Simulation summary

We ran r2SCAN on CsRb2CdF5 (Immm) (remark: doubtful) and found that its hole mass (harmonic mean over directions) is 1.970 m_e. We ran PET-MAD-S 1.6 (machine-learned potential) on SrAu2SiS4 (I222) and found that its shear modulus (Hill average) is 10.49 GPa, its Young's modulus (Hill average) is 28.32 GPa, its Poisson's ratio (Hill average) is 0.349, its longitudinal speed of sound in a polycrystal is 2.846 km/s, its transverse speed of sound in a polycrystal is 1.369 km/s and its elastic Debye temperature is 159.6 K. When cubic TiAl3 (ε_[110] = -3%, uniaxial) is calculated with mBEEF, the volume is 15.1 Å³ per atom. We ran PET-OMat-S (machine-learned potential) on W2Mo5Co (Pmmm) and found that its volume is 15.3 Å³ per atom. We ran rev-vdW-DF2 on InScCl6 (C2) (remark: doubtful) and found that its hole mass (harmonic mean over directions) is 1.901 m_e. We ran PBEsol on U2Ru3Al (P6_3/mmc) and found that its lowest optical phonon at the zone centre (negative if imaginary) is -42.26 cm⁻¹. When NbRu2Ni (P4/mmm) is calculated with r2SCAN, the density of states within about 0.2 eV of the Fermi level is 0.786 states/eV per atom and the mean Fermi velocity is 4.484 10⁵ m/s. We ran r2SCAN+D3(BJ) on C2HgN2Se2 (C2/m) (at 2 GPa) (remark: doubtful) and found that its mean electron mass is 0.79 electron masses.